a shorted capacitor of polar (Pca21) Hf0.5Zr0.5O2 (001) between Si-ended CoSi2(001) electrodes, 8 cation planes thick, ordered alloy, fluorite-type CoSi2 strained to fit the film, abrupt single-domain model, polarization counted from cubic fluorite, with 1/2 O removed and 1/2 N added for each outermost cation at its top interface, polarized away from the top interface by r2SCAN+rVV10 (remark: not checked against measurements) -> mean out-of-plane polar cation-anion offset in the bulk 0.29 Å